Relaxed structures from a DFT study of interstitial Zn at the As core of the Frank partial of vacancy type in GaAs (F-43m)

They can include metastable forms and reference structures, such as a clean host or a free molecule. Learned potentials proposed many of the starting structures, and made any amorphous part.

The defect in the dipole's cell (As308Ga308Zn, charge -2), relaxed in r2SCAN:
617
Lattice="21.3215 -21.2769 -1.8854 20.0624 21.2769 1.9412 0 0 16.0337" pbc="T T T"
As 23.972 -11.879 0.046
Ga 26.288 -11.035 0.025
As 26.29 -8.577 0.03
Ga 28.537 -7.611 0.006
As 33.068 -7.453 0.03
Ga 7.87 -6.618 0.033
Ga 35.272 -6.264 0.048
As 28.511 -5.202 0.02
Ga 24.006 -4.542 0.039
As 7.911 -4.162 0.017
Ga 30.555 -3.88 0.032
As 35.278 -3.738 0.046
Ga 3.364 -2.964 0.018
Ga 37.638 -2.856 0.05
As 24.103 -2.108 0.037
Ga 29.543 -1.698 0.032
Ga 26.364 -1.223 0.019
As 3.503 -0.48 0.022
As 37.707 -0.36 0.042
As 19.108 -18.349 0.086
Ga 21.501 -17.59 0.086
As 21.589 -15.124 0.067
Ga 23.95 -14.346 0.052
Ga 16.949 -14.104 0.072
As 17.003 -11.639 0.066
Ga 19.349 -10.951 0.062
Ga 12.434 -10.403 0.064
As 19.38 -8.501 0.06
As 12.448 -7.958 0.074
Ga 21.7 -7.756 0.051
Ga 14.809 -7.382 0.057
As 21.708 -5.31 0.051
As 14.837 -4.953 0.053
Ga 17.18 -4.332 0.065
Ga 10.298 -3.633 0.081
As 17.244 -1.913 0.076
Ga 19.553 -1.178 0.056
Ga 12.636 -0.712 0.221
As 10.373 -1.324 0.845
As 12.694 1.711 0.881
Ga 10.124 1.199 1.609
Ga 9.457 7.588 1.804
As 7.345 6.221 1.949
As 14.093 7.65 1.921
As 9.527 10.046 1.88
As 16.306 11.023 1.946
Ga 11.683 11.335 1.911
As 18.636 14.318 1.95
As 21.046 17.559 1.95
Ga 27.452 -14.267 2.041
As 27.467 -11.768 2.044
Ga 29.683 -10.612 2.02
As 29.757 -8.149 2.033
Ga 25.149 -7.763 2.037
As 8.971 -7.576 2.042
Ga 31.891 -6.783 2.039
As 25.15 -5.312 2.039
Ga 27.409 -4.383 2.024
As 31.887 -4.272 2.038
As 4.488 -3.857 2.027
Ga 6.871 -3.163 2.037
Ga 34.053 -2.937 2.043
As 27.73 -1.952 2.026
Ga 22.991 -1.249 2.044
As 7.042 -0.675 2.026
As 34.063 -0.309 2.035
Ga 4.769 0.295 2.04
Ga 38.955 0.447 2.042
Ga 31.874 0.993 2.025
As 22.99 1.179 2.043
Ga 25.296 1.954 2.029
As 4.986 2.81 2.002
As 32.157 3.474 2.017
Ga 7.406 3.647 1.987
Ga 34.543 4.028 2.019
As 25.302 4.36 2.02
As 18.544 4.52 2.042
Ga 27.646 4.929 2.016
Ga 20.828 5.302 2.024
As 34.654 6.513 2.007
As 27.726 7.36 2
As 20.847 7.74 1.989
Ga 30.105 7.867 2.002
Ga 23.16 8.48 1.993
Ga 16.335 8.579 1.96
As 30.127 10.319 1.992
As 23.188 10.92 1.977
Ga 25.529 11.606 1.984
Ga 18.611 11.862 1.96
As 25.566 14.047 1.974
Ga 20.978 15.101 1.959
As 22.681 -18.412 2.097
Ga 17.94 -17.496 2.088
As 25.118 -15.149 2.067
As 18.066 -15.017 2.075
Ga 20.429 -14.283 2.072
As 20.482 -11.819 2.064
As 13.55 -11.342 2.064
Ga 22.818 -11.049 2.053
Ga 15.901 -10.718 2.07
As 22.842 -8.589 2.051
As 15.924 -8.269 2.071
Ga 18.269 -7.624 2.066
Ga 11.347 -7.042 2.094
As 18.294 -5.188 2.069
As 11.37 -4.612 2.104
Ga 20.605 -4.455 2.058
Ga 13.749 -4.135 2.088
As 20.687 -2.018 2.057
As 13.823 -1.743 2.124
Ga 16.155 -1.106 2.112
As 16.276 1.298 2.097
Ga 18.533 2.089 2.062
Ga 13.987 5.251 2.128
As 11.566 4.754 2.5
As 12.775 1.496 3.408
As 10.851 6.881 3.659
Ga 12.895 8.275 3.902
As 12.89 10.71 3.921
Ga 15.129 11.767 3.949
As 15.147 14.246 3.94
As 17.501 17.594 3.943
Ga 19.873 18.395 3.949
As 19.968 20.872 3.935
Ga 26.27 -11.029 4.047
As 26.277 -8.569 4.048
Ga 28.51 -7.576 4.029
As 33.073 -7.47 4.039
Ga 7.871 -6.642 4.046
As 28.495 -5.178 4.038
Ga 24.011 -4.543 4.046
As 7.91 -4.179 4.041
Ga 30.552 -3.877 4.04
As 35.277 -3.74 4.045
Ga 3.346 -2.965 4.019
As 24.106 -2.109 4.049
Ga 29.541 -1.695 4.015
Ga 26.368 -1.227 4.04
As 3.451 -0.48 4.01
As 37.703 -0.358 4.044
Ga 1.137 0.39 4.002
As 30.534 0.5 4.034
Ga 35.358 0.511 4.029
As 26.399 1.153 4.043
Ga 15.068 2.111 4.034
As 8.542 2.608 4.043
As 35.617 3.042 4.027
Ga 3.764 3.643 3.981
As 28.737 4.117 4.039
As 21.917 4.451 4.036
Ga 31.125 4.479 4.033
Ga 24.221 5.192 4.041
Ga 17.435 5.343 4.044
As 31.214 6.935 4.012
Ga 33.579 7.479 4.014
As 24.272 7.62 3.998
As 17.44 7.776 3.984
Ga 26.611 8.275 3.984
Ga 19.734 8.582 3.995
As 26.642 10.704 3.981
As 19.746 11.029 3.971
Ga 29.015 11.251 3.993
Ga 22.072 11.791 3.978
As 22.113 14.242 3.968
Ga 24.467 14.958 3.976
Ga 17.465 15.125 3.951
As 19.105 -18.348 4.097
Ga 21.497 -17.589 4.101
As 21.581 -15.123 4.082
Ga 23.939 -14.346 4.073
Ga 16.948 -14.112 4.078
As 23.96 -11.878 4.062
As 17.005 -11.648 4.071
Ga 19.35 -10.955 4.069
Ga 12.45 -10.424 4.072
As 19.383 -8.505 4.067
As 12.473 -7.988 4.074
Ga 21.704 -7.759 4.058
Ga 14.827 -7.385 4.094
Ga 35.273 -6.268 4.053
As 21.713 -5.313 4.059
As 14.858 -4.955 4.111
Ga 17.2 -4.338 4.088
Ga 10.286 -3.665 4.129
Ga 37.635 -2.855 4.056
As 17.292 -1.919 4.102
Ga 19.588 -1.173 4.073
Ga 12.715 -0.813 4.113
Ga 8.215 0.074 4.074
As 19.57 1.259 4.095
Ga 21.864 2.018 4.05
As 15.176 4.505 4.085
Ga 11.021 3.108 4.237
As 10.348 -1.244 4.743
Ga 28.614 1.828 4.796
Ga 9.559 7.321 5.788
As 9.597 9.877 5.831
As 7.343 6.155 5.898
As 13.995 7.524 5.936
Ga 11.682 11.307 5.923
Ga 27.497 -14.308 6.044
As 27.485 -11.796 6.034
Ga 29.714 -10.666 5.955
As 29.772 -8.186 6.002
Ga 31.889 -6.784 6.035
Ga 27.405 -4.371 6.045
As 31.887 -4.269 6.043
As 4.474 -3.852 6.028
Ga 6.851 -3.171 6.04
As 27.745 -1.944 6.044
As 34.125 -0.339 6.044
Ga 4.661 0.322 6.018
Ga 31.935 0.872 6.035
Ga 25.225 1.914 6.038
As 4.943 2.811 5.997
As 32.154 3.41 6.025
Ga 7.371 3.594 6.014
Ga 34.529 4.017 6.03
As 25.344 4.341 6.026
Ga 27.673 5.061 6.022
Ga 20.807 5.289 6.041
As 34.653 6.502 6.021
As 27.711 7.456 6.008
As 20.858 7.731 5.996
Ga 30.108 7.882 6.01
Ga 16.248 8.511 5.978
Ga 23.169 8.48 6
As 30.137 10.329 6
As 23.189 10.919 5.985
As 16.281 10.975 5.959
Ga 25.535 11.585 5.991
Ga 18.589 11.839 5.971
As 25.567 14.033 5.982
As 18.623 14.301 5.96
Ga 20.967 15.091 5.967
As 21.033 17.552 5.958
As 22.686 -18.412 6.11
Ga 17.937 -17.494 6.099
As 25.138 -15.153 6.071
As 18.061 -15.014 6.088
Ga 20.422 -14.282 6.085
As 20.477 -11.817 6.077
As 13.549 -11.342 6.085
Ga 22.811 -11.045 6.067
Ga 15.906 -10.741 6.081
As 22.839 -8.585 6.065
As 15.938 -8.301 6.083
Ga 25.143 -7.752 6.051
As 8.981 -7.582 6.052
Ga 18.277 -7.637 6.079
Ga 11.367 -7.094 6.079
As 25.147 -5.303 6.053
As 18.305 -5.204 6.085
As 11.411 -4.669 6.069
Ga 20.612 -4.466 6.07
Ga 13.745 -4.017 6.103
Ga 34.069 -2.953 6.05
As 20.687 -2.032 6.08
As 13.848 -1.57 6.143
Ga 22.988 -1.26 6.061
Ga 16.198 -1.045 6.096
As 6.924 -0.642 6.051
Ga 38.943 0.448 6.056
As 22.949 1.167 6.051
As 16.063 1.361 6.143
Ga 18.391 2.102 6.083
As 18.51 4.53 6.07
Ga 13.897 5.074 6.07
As 12.111 3.438 6.37
As 10.378 -1.199 7.31
Ga 28.615 1.829 7.269
As 10.708 6.848 7.842
Ga 8.319 0.173 7.936
Ga 12.824 8.192 7.933
As 12.872 10.658 7.932
As 15.138 14.238 7.948
Ga 26.283 -11.029 8.038
As 26.287 -8.572 8.045
Ga 28.534 -7.608 8.019
As 33.067 -7.457 8.045
Ga 7.875 -6.639 8.049
As 28.509 -5.2 8.035
As 7.922 -4.175 8.029
Ga 30.554 -3.88 8.048
Ga 10.292 -3.622 7.975
Ga 3.353 -2.962 8.034
Ga 29.543 -1.697 8.046
Ga 26.367 -1.222 8.043
As 3.469 -0.477 8.039
Ga 1.145 0.39 8.02
As 30.534 0.5 8.034
As 26.402 1.157 8.033
As 8.58 2.809 8.04
As 35.616 3.04 8.036
Ga 3.771 3.641 8.005
As 28.736 4.122 8.01
As 21.925 4.448 8.039
Ga 31.126 4.478 8.015
Ga 24.227 5.191 8.013
As 31.214 6.933 8.013
Ga 33.578 7.479 8.025
As 24.271 7.62 8.01
As 17.447 7.775 7.979
Ga 26.611 8.273 8.029
Ga 19.74 8.58 7.989
As 26.643 10.703 8.007
As 19.749 11.028 7.977
Ga 29.018 11.245 8.003
Ga 15.107 11.75 7.954
Ga 22.074 11.791 7.985
As 22.113 14.244 7.974
Ga 24.466 14.958 7.978
Ga 17.459 15.121 7.959
As 17.495 17.593 7.951
Ga 19.869 18.396 7.958
As 19.962 20.875 7.953
As 19.106 -18.348 8.105
Ga 21.497 -17.589 8.11
As 21.586 -15.123 8.086
Ga 23.946 -14.347 8.075
Ga 16.95 -14.107 8.095
As 23.97 -11.879 8.064
As 17.005 -11.643 8.092
Ga 19.35 -10.954 8.084
Ga 12.437 -10.411 8.091
As 19.383 -8.505 8.086
As 12.455 -7.964 8.103
Ga 21.702 -7.757 8.073
Ga 14.82 -7.394 8.075
Ga 35.271 -6.267 8.064
As 21.711 -5.312 8.077
As 14.853 -4.967 8.079
Ga 24.008 -4.541 8.061
Ga 17.193 -4.335 8.085
As 35.276 -3.739 8.063
Ga 37.635 -2.856 8.068
As 24.107 -2.108 8.065
As 17.256 -1.916 8.108
Ga 19.564 -1.179 8.085
Ga 12.684 -0.609 8.114
As 37.701 -0.36 8.065
Ga 35.356 0.51 8.06
As 19.573 1.253 8.056
Ga 21.865 2.014 8.055
As 15.109 4.517 8.116
Ga 17.383 5.343 8.079
Ga 14.944 2.111 8.238
Ga 10.727 4.322 8.164
As 12.595 1.73 8.902
Ga 9.47 7.562 9.796
As 7.358 6.184 9.948
As 14.091 7.652 9.938
As 9.532 10.026 9.888
Ga 11.683 11.329 9.925
Ga 27.46 -14.271 10.038
As 27.469 -11.769 10.045
Ga 29.682 -10.611 10.021
As 29.757 -8.149 10.041
Ga 27.411 -4.383 10.042
As 4.499 -3.841 10.034
Ga 6.89 -3.169 10.027
As 27.734 -1.953 10.047
As 7.111 -0.655 9.97
Ga 4.79 0.303 10.009
Ga 31.874 0.992 10.044
Ga 25.297 1.953 10.047
As 4.974 2.809 10.02
As 32.157 3.474 10.035
Ga 7.398 3.592 10.045
Ga 34.544 4.025 10.04
As 25.302 4.359 10.037
Ga 27.646 4.927 10.033
Ga 20.824 5.301 10.04
As 34.655 6.509 10.033
As 27.727 7.358 10.017
As 20.846 7.74 10.006
Ga 30.107 7.861 10.019
Ga 23.16 8.48 10.01
Ga 16.334 8.578 9.977
As 30.13 10.313 10.009
As 23.19 10.922 9.994
As 16.306 11.021 9.963
Ga 25.531 11.606 9.999
Ga 18.611 11.862 9.977
As 25.567 14.05 9.987
As 18.635 14.317 9.966
Ga 20.977 15.101 9.976
As 21.04 17.559 9.965
As 22.689 -18.415 10.116
Ga 17.941 -17.497 10.109
As 25.125 -15.157 10.079
As 18.067 -15.018 10.097
Ga 20.43 -14.285 10.093
As 20.484 -11.82 10.085
As 13.548 -11.335 10.092
Ga 22.819 -11.05 10.072
Ga 15.9 -10.714 10.092
As 22.845 -8.59 10.071
As 15.921 -8.265 10.098
Ga 25.151 -7.763 10.056
As 8.968 -7.578 10.057
Ga 18.266 -7.622 10.088
Ga 11.32 -6.966 10.07
Ga 31.891 -6.783 10.052
As 25.153 -5.312 10.06
As 18.29 -5.186 10.096
As 11.324 -4.505 10.068
Ga 20.602 -4.455 10.081
As 31.887 -4.273 10.054
Ga 13.722 -4.113 10.075
Ga 34.053 -2.937 10.06
As 20.678 -2.019 10.09
As 13.725 -1.72 10.074
Ga 22.985 -1.249 10.07
Ga 16.084 -1.087 10.097
As 34.062 -0.309 10.055
Ga 38.952 0.448 10.064
As 22.991 1.177 10.06
As 16.256 1.308 10.107
Ga 18.517 2.089 10.077
As 18.539 4.52 10.059
Ga 13.986 5.256 10.142
As 11.568 4.734 10.559
As 12.741 1.484 11.406
As 10.848 6.884 11.675
Ga 12.895 8.275 11.921
As 12.89 10.71 11.937
Ga 28.514 -7.579 12.042
As 7.912 -4.186 12.035
Ga 3.363 -2.963 12.04
Ga 29.542 -1.696 12.032
As 3.507 -0.48 12.016
Ga 8.36 0.029 12.004
Ga 1.175 0.385 12.009
Ga 35.359 0.51 12.05
Ga 15.024 2.105 12.035
As 8.559 2.58 12.046
As 35.619 3.04 12.047
Ga 3.772 3.632 12.017
As 31.213 6.936 12.031
Ga 33.577 7.483 12.037
As 24.272 7.62 12.014
As 17.439 7.775 12.001
Ga 26.612 8.277 12
Ga 19.733 8.583 12.011
As 26.644 10.707 11.998
As 19.748 11.031 11.988
Ga 29.02 11.249 12.008
Ga 15.129 11.767 11.965
Ga 22.075 11.795 11.995
As 15.147 14.246 11.956
As 22.12 14.249 11.983
Ga 24.477 14.967 11.994
Ga 17.466 15.125 11.968
As 17.501 17.594 11.959
Ga 19.874 18.395 11.968
As 19.967 20.872 11.962
As 19.111 -18.35 12.115
Ga 21.505 -17.594 12.12
As 21.588 -15.127 12.099
Ga 23.948 -14.35 12.087
Ga 16.948 -14.109 12.097
As 23.965 -11.882 12.078
As 17.004 -11.645 12.091
Ga 19.35 -10.954 12.088
Ga 26.276 -11.035 12.057
Ga 12.436 -10.374 12.08
As 26.282 -8.575 12.062
As 19.382 -8.504 12.087
As 12.44 -7.922 12.075
Ga 21.703 -7.759 12.076
As 33.073 -7.465 12.055
Ga 14.803 -7.354 12.104
Ga 7.869 -6.637 12.057
Ga 35.274 -6.266 12.07
As 21.712 -5.313 12.078
As 28.499 -5.18 12.054
As 14.817 -4.92 12.121
Ga 24.01 -4.545 12.065
Ga 17.166 -4.322 12.097
Ga 30.554 -3.877 12.057
As 35.278 -3.738 12.061
Ga 10.255 -3.523 12.116
Ga 37.638 -2.855 12.074
As 24.106 -2.111 12.069
As 17.212 -1.903 12.111
Ga 19.53 -1.173 12.085
Ga 26.368 -1.229 12.059
Ga 12.556 -0.833 12.062
As 37.706 -0.359 12.065
As 30.534 0.5 12.052
As 26.4 1.151 12.06
As 19.564 1.259 12.103
Ga 21.859 2.015 12.064
As 28.737 4.118 12.057
As 21.915 4.45 12.052
As 15.169 4.5 12.101
Ga 31.125 4.48 12.051
Ga 24.219 5.192 12.057
Ga 17.426 5.34 12.06
Ga 11.024 3.075 12.282
As 10.309 -1.217 12.8
Ga 28.614 1.829 12.814
Ga 9.542 7.349 13.785
As 9.592 9.897 13.84
As 7.341 6.172 13.894
Ga 11.682 11.314 13.936
As 27.487 -11.795 14.049
Ga 29.714 -10.661 13.972
As 29.772 -8.181 14.019
As 4.48 -3.862 14.047
Ga 6.857 -3.171 14.02
As 6.998 -0.687 13.97
Ga 4.749 0.286 14.037
As 4.981 2.794 14.015
As 32.154 3.411 14.043
Ga 7.406 3.611 14.012
Ga 34.528 4.018 14.048
As 25.344 4.342 14.042
Ga 27.673 5.064 14.038
As 34.652 6.505 14.039
As 13.997 7.523 13.953
As 27.713 7.459 14.025
As 20.857 7.73 14.012
Ga 30.109 7.889 14.028
Ga 16.249 8.513 13.994
Ga 23.168 8.48 14.016
As 30.134 10.338 14.02
As 23.189 10.919 14.002
As 16.282 10.977 13.975
Ga 25.534 11.587 14.008
Ga 18.591 11.841 13.987
As 25.567 14.034 13.999
As 18.627 14.303 13.975
Ga 20.972 15.094 13.984
As 21.045 17.554 13.971
As 22.702 -18.416 14.125
Ga 17.939 -17.495 14.114
As 25.145 -15.159 14.085
As 18.064 -15.015 14.103
Ga 20.426 -14.283 14.099
Ga 27.5 -14.304 14.054
As 20.48 -11.818 14.092
As 13.54 -11.322 14.087
Ga 22.815 -11.046 14.081
Ga 15.899 -10.726 14.093
As 22.841 -8.587 14.08
As 15.923 -8.283 14.091
Ga 25.147 -7.758 14.067
As 8.977 -7.566 14.071
Ga 18.265 -7.628 14.09
Ga 11.352 -7.014 14.102
Ga 31.89 -6.782 14.052
As 25.151 -5.308 14.07
As 18.286 -5.194 14.092
As 11.357 -4.585 14.088
Ga 20.597 -4.464 14.081
Ga 27.408 -4.375 14.061
As 31.889 -4.268 14.061
Ga 13.697 -3.978 14.126
Ga 34.07 -2.953 14.068
As 20.664 -2.029 14.081
As 27.747 -1.947 14.06
Ga 22.972 -1.259 14.069
Ga 16.094 -1.059 14.128
As 34.124 -0.339 14.062
Ga 38.961 0.446 14.07
Ga 31.934 0.872 14.052
As 22.946 1.167 14.065
As 16.062 1.353 14.128
Ga 25.223 1.914 14.054
Ga 18.389 2.099 14.09
As 18.507 4.528 14.084
Ga 13.891 5.07 14.085
Ga 20.805 5.288 14.056
As 13.723 -1.536 14.151
As 12.09 3.466 14.428
Ga 28.613 1.83 15.286
Zn 8.332 -0.343 15.941
As 10.689 6.942 15.856
Ga 12.838 8.214 15.949
As 12.874 10.673 15.948
Ga 1.175 0.384 16.033
As 26.4 1.156 16.048
As 8.659 2.941 16.046
Ga 3.792 3.632 16.015
As 28.736 4.124 16.026
Ga 31.125 4.482 16.031
Ga 24.226 5.193 16.028
As 31.213 6.938 16.03
Ga 33.574 7.493 16.035
As 24.272 7.621 16.026
As 17.451 7.781 15.996
Ga 26.612 8.278 16.046
Ga 19.742 8.583 16.006
As 26.643 10.708 16.024
As 19.749 11.029 15.993
Ga 29.016 11.262 16.022
Ga 15.11 11.757 15.97
Ga 22.073 11.791 16.002
As 15.141 14.243 15.964
As 22.112 14.241 15.991
Ga 24.464 14.955 15.998
Ga 17.463 15.124 15.975
As 17.503 17.595 15.967
Ga 19.88 18.396 15.974
As 19.989 20.873 15.963
As 30.532 0.5 16.051
Ga 35.36 0.51 16.073
As 19.571 1.254 16.066
Ga 21.864 2.015 16.07
As 35.618 3.04 16.051
As 21.924 4.449 16.054
Ga 10.659 4.478 16.126
As 15.119 4.535 16.133
Ga 17.393 5.351 16.095
Ga 15.034 2.133 16.227
